Simulation summary

Within r2SCAN, a neutral In vacancy (site 2 of 4) in In7GaP4As4 (space group Pmm2) (32-atom cell) is found to have a mean outward NN displacement Δr around the defect of -0.301 Å and a largest displacement magnitude among host-lattice atoms of 0.419 Å. Within r2SCAN, a neutral Mg vacancy defect (site 2 of 3) in Mg5Zn (space group P4/mmm) (54-site supercell) is found to have a mean outward NN displacement Δr around the defect of -0.090 Å and a largest displacement magnitude among host-lattice atoms of 0.327 Å. Within r2SCAN+rVV10, a neutral Se vacancy defect (site 2 of 7) in WMo3SSe7 (space group P3m1) (36-site supercell) is found to have a mean outward NN displacement Δr around the defect of -0.088 Å and a largest displacement magnitude among host-lattice atoms of 0.096 Å. Within r2SCAN, a neutral Te-on-Sn antisite (site 3 of 3) in Pb3CdSn3Te7 (space group P1) (28-atom cell) is found to have a mean outward NN displacement Δr around the defect of 0.070 Å and a largest displacement magnitude among host-lattice atoms of 0.590 Å. A neutral Cs vacancy in CsCO3 (space group R-3c) (40-atom cell) was studied in PBEsol, where its mean outward NN displacement Δr around the defect equals 0.434 Å and its largest displacement magnitude among host-lattice atoms equals 0.959 Å. A neutral Cu antisite on the Hf site in InCuHfSe3 (space group Cmcm) (36-site supercell) was studied in r2SCAN, where its mean outward NN displacement Δr around the defect equals 0.001 Å and its largest displacement magnitude among host-lattice atoms equals 0.514 Å. Within PBEsol, a neutral Fe vacancy defect (6-fold site) in FeCo2 (space group R3m) (24-site supercell) is found to have a mean outward NN displacement Δr around the defect of -0.554 Å and a largest displacement magnitude among host-lattice atoms of 0.748 Å. A neutral Se vacancy defect (site 2 of 2) in Mo2VSe2Te4 (space group P3m1) (36-site supercell) was studied in r2SCAN+rVV10, where its mean outward NN displacement Δr around the defect equals 0.330 Å and its largest displacement magnitude among host-lattice atoms equals 1.843 Å.